{"compound": "BiRhGeO6 (0001)", "space_group": "P-31c, trigonal", "system": "a half layer of Bi termination above 3 O", "method": "r2SCAN meta-GGA", "shift of the outer Bi atoms toward the vacuum, relative to the slab midplane [Å]": -0.33}
{"compound": "tetragonal perovskite BaTiO3", "system": "W atom occupying a Ti lattice site (W_Ti)", "method": "HSE06 hybrid DFT", "remark": "further charges may be stable; By its imaginary polar vibration the perfect crystal would distort at 0 K, and these numbers are for the undistorted form", "transition level ε(2+/+) measured from the VBM [eV]": 2.89, "transition level ε(2+/+) measured down from the CBM [eV]": 0.46}